We ran PBEsol on ordered Sc0.8In0.2N [I4/m] (-1% (001) biaxial strain) and found that its calculated band gap is 0.9 eV.
When ZnCdMg2O4 [Pm] (+0.8% (001) biaxial strain) is calculated with MACE-MPA-0 (machine-learned potential), the strain energy per atom is 0.750 meV atom⁻¹ and the ⟨σ∥⟩ (tension positive) is 1.125 GPa.
We ran rigid-ion Morse (force field) on SnTiMg2O6 [R3] and found that its V/N is 11 Å³ per atom.
We ran r2SCAN on TiZrPb2O6 [P4mm] (2.5 GPa) and found that its calculated band gap is 2.1 eV.
We ran PBE on VNb [Pm-3m] (constrained to the NbW lattice) and found that its average vF is 3.740 10⁵ m/s and its spin polarization ratio near the Fermi energy is -22.45 %.
We ran LDA (VWN) on ZrN [Fm-3m] (constrained to the NbN lattice) (remark: doubtful) and found that its average vF is 11.41 10⁵ m/s.
When a freestanding sheet of GeTe (biaxial strain ε∥ = +1%) is calculated with r2SCAN, the lowest zone-center optical phonon frequency (negative if imaginary) is 61.80 cm^-1.
We ran LDA on tetragonal SnK2Cl6 (ε_[001] = +1.5%, uniaxial) and found that its me* is 0.56 m_0.